Calculated properties

Within PBEsol + transition-state theory with r2SCAN vibrations, the Si vacancy on Si-terminated C11b WSi2(112) (top atoms shifted to the lowest form found in the cut's own cell) (remark: the same calculation in r2SCAN missed its lab check on pure metals' adatoms; may depend on the cell's size; this form of the face wouldn't be stable in equilibrium; may not be converged with the cell's size) is found to have a log₁₀ δD (surface mass transport, cm³/s, 100 °C, across [11-1], stoichiometric) of -25.5, a log₁₀ δD (surface mass transport, cm³/s, 300 °C, across [11-1], stoichiometric) of -20.1 and a log₁₀ δD (surface mass transport, cm³/s, 400 °C, across [11-1], stoichiometric) of -18.6.